PBEsol run on NbCoSi (space group F-43m, #216), in the unit cell of VCoSi finished: magnetization M = 0.00 μ_B/atom
PBEsol run on HfVPtS6 (space group P3m1, #156), in the unit cell of HfNbPtS6 finished: magnetization M = 0.12 μ_B/atom
PBEsol run on FeIn3 (space group P42/mnm, #136), in the unit cell of RuIn3 finished: magnetization M = 0.25 μ_B/atom
r²SCAN-L run on MnPtF6 (space group R-3, #148) finished: magnetization M = 0.00 μ_B/atom